Compound	Space group	System	Method	Remark	Result
Pt10ZnHgAl4	Immm	-	PBEsol	-	cell volume per atom 14.8 A^3/atom
YbF3	Pnma	(010) surface, 6.8 Å film	r²SCAN	-	γ_surf 0.60 J/m²
monoclinic ZrCaAs₂O₈	C2/m	-	LDA	doubtful	hole conductivity effective mass (directional harmonic mean) 2.371 m₀
hexagonal Ba₃As₂Bi	P6̄2m	-	HSE06	-	formation energy per atom -1.16 eV per atom
monoclinic Cd₂MgSTe₂	Cm	substitutional I impurity at the Te site (next to 2 Cd and 2 Mg), 1 out of 12	r²SCAN	-	substitutional energy 0.89 eV
rhombohedral GeSbTe₃	R3m	two-dimensional structure, number of layers: 1	LDA	-	formation energy per atom -0.01 eV per atom
tetragonal CuPd₃Pt₂	P4/mmm	neutral N in an interstitial position, relative to the pure elements, supercell of 54 atoms	HSE06	doubtful: it includes the strain energy of another functional's geometry	ΔEf 1.35 eV
tetragonal CdK₂SiTe₄	I4̄2m	(100) surface plane, t_film = 12.7 Å	PBEsol	-	ionization potential 5.29 eV
NaCl-type ScSe	-	substitutional Na impurity at the Sc site, 1 out of 16	BEEF-vdW	-	substitutional energy -0.26 eV
Ag3In	P63/mmc	(0001) surface, 9.5 Å film	HSE06	-	E_vac − EF 4.39 eV
tetragonal Sn₃ZnPt₄Ca₂	P4̄m2	neutral Pt-site vacancy (site 2 of 3), 30 atoms per supercell	PBEsol	-	DOS within ~0.4 eV of EF 0.473 states/eV per atom
orthorhombic FeSr₂BaO₅	Immm	(010) surface plane, t_film = 11.7 Å	SevenNet-l3i5 (machine-learned potential)	-	γ_surf 1.14 J/m²
hexagonal CaSb	P6₃/mmc	-	r²SCAN	doubtful	refractive index at a wavelength of 589 nm 2.244; 589 nm extinction coefficient 0.733
SnH2F2	P21	Ga substituting for Sn, 1 in 6	LDA	-	total magnetic moment per cell 1 μ_B
rhombohedral HgCaBr₂	R3̄m	-	MVS	-	electron effective mass m* 0.46 m₀
Mg6LaCu2	P4/mmm	Ca substituting for Mg (site 2 of 3), 1 in 24	BLYP	doubtful: it includes the strain energy of another functional's geometry	substitutional energy 0.07 eV